Simulation summary

substitutional Zr at the Mo site 1.1 Å below the Si-terminated (112) surface of tetragonal MoSi₂ was studied in rev-vdW-DF2 (remark: this method missed its lab check on pure metals), where its E_f(Zr_Mo) with respect to solid Zr and Mo equals 0.19 eV and its energy of the impurity at this site relative to the same kind of site 5.0 Å deep (negative means more stable here) equals -0.86 eV. Within transition-state theory with Eckart tunneling on r2SCAN-D4//ωB97X-D3(BJ), the gas-phase ligand exchange Ir(MeCp)(chd) + AlH3 → IrH(chd) + AlH2(MeCp) (chd: 1,3-cyclohexadiene) (remark: not checked against measurements; in ωB97M-V at 300 °C it's limited by the products' separation, so only an upper bound) is found to have a log₁₀ of the rate coefficient in cm³ molecule⁻¹ s⁻¹ at 100 °C in the high-pressure limit of -26.3, a log₁₀ of the rate coefficient in cm³ molecule⁻¹ s⁻¹ at 200 °C in the high-pressure limit of -22.1, a log₁₀ of the rate coefficient in cm³ molecule⁻¹ s⁻¹ at 300 °C in the high-pressure limit of -19.3 and a log₁₀ of the rate coefficient in cm³ molecule⁻¹ s⁻¹ at 400 °C in the high-pressure limit of -17.4. A Mg interstitial defect in h-BN was studied in G₀W₀@r2SCAN + r2SCAN+rVV10 relaxation energies (remark: a lower state may be missing; the carriers may be the host's own; an unsure finite-size correction; the host's gap may be too narrow; not converged with the cell's size; not checked against measurements), where its trap level E_t − E_v (2+/+) equals 4.27 eV. The band of the rock of NH3 bonded to Al (6 modes per cell) on AlN(0001) with three NH₂ and one NH₃ per four surface Al atoms (one adsorbate on each) (lateral cell size 1.0 nm²) was studied in r2SCAN+rVV10 (remark: the slab has an unscreened polarization field), where its fraction of the band's vibrational character from the assigned motion equals 75 %. Within ωB97M-V//ωB97X-D3(BJ), the splitting of WCl₅(OH₂)⁺ in vacuum into neutral WCl₅ and the H₂O cation (remark: not checked against measurements; a structure keeps a stray imaginary mode) is found to have a reaction energy for dissociation at 0 K of 4.70 eV. Within ωB97M-V//ωB97X-D3(BJ), gaseous CuCp(C2H4) (name: (cyclopentadienyl)(ethylene)copper) is found to have a C 2p weight in the hole orbital created by vertical ionization of 79 %, a Cu 3d weight in the hole orbital created by vertical ionization of 18 % and a root-mean-square orbital radius r_rms of the electron removed by vertical ionization of 1.8 Å. V_O with 2 added H near the a-HfO₂/a-In₃GaZn₂O₈ interface (0.5 Å into the a-In₃GaZn₂O₈ from interface 2) was studied in DFT-HSE06 (remark: one site in one model; the defect moves or rebonds away from this site; a lower structure may be missing; not checked against measurements), where its binding energy of 2 H relative to free atoms (positive = bound), in charge state +2 before and after equals 4.47 eV. The etch reaction CuO(s) + 2 HCOOH(g) → Cu(HCOO)2(g) + H2O(g) of CuO (bulk) in P21/c was studied in RPBE//r2SCAN+rVV10 (remark: only r2SCAN+rVV10 has a lab check's verdict; r2SCAN+rVV10 distorts this crystal's cell), where its overall reaction energy per removed atom equals 0.10 eV. polar orthorhombic (Pca21) Hf0.5Zr0.5O2 with Ti on 18.8% of the cation sites (stress-free, one quasi-random Hf13Zr13Ti6O64 cell) was studied in r2SCAN+rVV10, where its volumetric mass density equals 7.639 g cm⁻³ and its effective polar-mode frequency equals 277 cm-1. N in place of O at the 180° domain wall on (010) in polar orthorhombic (Pca21) Hf0.5Zr0.5O2 (with the tetragonal pattern reversed and the polar layers in register, which is locally Pbca, cations ordered in planes that alternate along c, at +1% biaxial strain across the polar axis, charge -1, defect at (0.25, 0.75, 0.25) of the non-polar parent's cell, 3-fold O site, one defect per 53 Å² of wall) was studied in r2SCAN on r2SCAN+rVV10 geometries (remark: not checked against measurements; uncorrected for its images' field, which can attract the wall), where its defect-to-DW binding energy (positive means attraction) equals 0.063 eV and its magnitude of ΔE between the domains on either side of the wall equals 0.000 eV. A Ga atom (bonded to 4 O; 3.86 Å from the defect) at an O vacancy holding one H (charge -1; as H on metal; the missing O was bonded to 3 Ga; nearest metals Ga at 1.6 Å, In at 1.8 Å, Ga at 2.1 Å, Ga at 3.1 Å and Ga at 3.4 Å) in amorphous In-Ga-O with In:Ga = 1:5 was studied in DFT-r2SCAN (remark: such values missed their lab check; a learned potential made the glass; metals trap two of the electrons, and in HSE06 such forms are almost never as stable as charge +1), where its ⁷¹Ga QCC (C_Q) equals 6.9 MHz and its quadrupolar asymmetry parameter η_Q equals 0.44. The reaction 1/2 Cl2(g) → Cl(surface) on Ru(0001) surface carrying 1.3 adsorbed chlorine atoms per nm², with no termination before adsorption (lateral cell area of 0.76 nm²) was studied in r2SCAN+rVV10 (remark: this method missed its lab check), where its integral reaction energy at this coverage, averaged from zero coverage equals -2.82 eV. the gas-phase dissociative ionization e⁻ + GeMe3(dmae) → GeMe2(dmae)⁺ + CH3 + 2 e⁻ (dmae: 2-dimethylaminoethoxo) was studied in ωB97M-V//ωB97X-D3(BJ) (remark: not checked against measurements), where its minimum energy thermochemically required for the reaction at 0 K equals 7.78 eV. An O interstitial defect in face-centered cubic Pt (lowest-energy structure on the migration pathway) was studied in DFT-PBEsol (remark: this method missed its lab check), where its V_rel equals 12.1 Å³. The initial uptake of dicarbonyl(cyclopentadienyl)(ethyl)ruthenium after the inhibitor acetylacetone (enol) (100 Pa; a layer with a one-molecule gap in each cell wherever it stays) on bare Ru(0001) versus methylated amorphous SiO2 (a model of SiOCH), with 2.8 Si-CH3 and 1.4 OH per nm² (precursor at 10 Pa) was studied in transition-state theory on optB88-vdW//r2SCAN+rVV10 (no better than guessing on published processes) (remark: r2SCAN+rVV10 missed its lab check on sticking probabilities; first steps on ideal surfaces, not a film's selectivity; one patch of a glass that a learned potential made; the slab may have a lower form; this approach missed its lab check on selectivity; uptake on Ru(0001) may be too high), where its log10 of the uptake selectivity for Ru(0001) over SiOCH (ratio of rates) at 150 °C equals 9.5, its log10 of the uptake selectivity for Ru(0001) over SiOCH (ratio of rates) at 250 °C equals 6.4 and its log10 of the uptake selectivity for Ru(0001) over SiOCH (ratio of rates) at 350 °C equals 4.5. Within r2SCAN-D4//ωB97X-D3(BJ), the gas-phase reaction Si(CH3)3(OCH3) + SiH(OSiH3)3 → SiH(CH3)3 + Si(OCH3)(OSiH3)3 (second reactant: a molecular model of a hydride; surface modeled: silica) (remark: not checked against measurements) is found to have an enthalpy of the singlet transition state relative to the separated reactants at 298 K of 96.8 kJ/mol.